1. Bi2Cu2O2TeSe (space group No. 99): r²SCAN bulk modulus 80 GPa
2. Y3S4 (space group No. 65): r²SCAN states at the Fermi level per eV per atom of its element (Y 4d) 0.45, states at the Fermi level per eV per atom of its element (S 3p) 0.042
3. WNi4Ru (space group No. 216): r²SCAN formation energy 0.0 eV per atom
4. C8H5NO4 (space group Pna21): r²SCAN+rVV10 shifted to the HSE06 gap refractive index at 589 nm (along a) 1.65, refractive index at 589 nm (along b) 2.04, refractive index at 589 nm (along c) 1.94